DFT results

sX-LDA run on Sb3 Te8 V1 (space group R-3m) finished: maximum atom-resolved spin moment = 2.593 μB
DFT (r2SCAN) run on Ag3 Co2 In1 Ru4 (space group Amm2), keeping the Co2InAg3Cu4 lattice finished: magnetic moment per atom = 0.90 μB/atom
PBE0-1/3 run on Hg3MgSTe3 (space group R3m) finished: computed VBM–CBM gap = 1.20 eV
DFT-PBEsol run on Co1 Cu1 Fe3 Pd1 (space group P3m1) finished: isotropic shear modulus μ (Hill approximation) = 69.27 GPa, polycrystalline Young's modulus (Hill) = 186.1 GPa, elastic constant C11 = 341.2 GPa, elastic constant C12 = 144.9 GPa, elastic constant C13 = 112.6 GPa, elastic constant C33 = 357.6 GPa
MS0 run on D022 NbPd3 (space group I4/mmm), -3% biaxial strain in the (110) plane finished: density of states within about 0.2 eV of the Fermi energy = 0.411 states/eV per atom, mean Fermi velocity ⟨vF⟩ = 4.797 10⁵ m/s
DD-PBE0 run on Mn1 Na2 Sn1 Te4 (space group P-4) (remark: doubtful: the result may have an error that comes from the set-up or the analysis) finished: absorption edge at α = 10 μm⁻¹ = 1.271 eV
SCAN run on Pb3 Se3 Sn1 Te1 (space group Amm2) finished: formation enthalpy = -0.49 eV/atom
DFT (r2SCAN) run on Mn4 Nb1 Ti3 (space group Pmmm) finished: a = 2.987 angstrom, unit-cell parameter b = 4.227 angstrom, c-axis lattice parameter = 8.436 angstrom, ρ = 7.112 g/cc, average nearest-neighbor distance = 2.570 angstrom, shortest Mn–X distance (X in the first shell) = 2.548 angstrom